Simulation summary

Q: What does PET-OMat-S (machine-learned potential) give for orthorhombic CaAuLi (Imm2)?
A: The atomic volume is 22.3 Å³ per atom.

Q: What does HSE06 give for rhombohedral MgZn4SeTe4 (R3m) (at 1 GPa)?
A: The calculated smallest direct gap is 1.758 eV.

Task: estimate the PET-OMAD-S+D3(BJ) (machine-learned potential) result for tetragonal MgGa2PbN4 (I-42m).
Answer: elastic constant C44 89.21 GPa, Poisson's ratio (Voigt–Reuss–Hill average) 0.306, polycrystalline longitudinal sound velocity 5.843 km/s, shear sound speed (polycrystalline) 3.086 km/s and elastic Debye temperature θD 438.8 K

Task: estimate the r2SCAN result for hexagonal AuAlS2 (P63/mmc).
Answer: effective mass of electrons 0.31 mₑ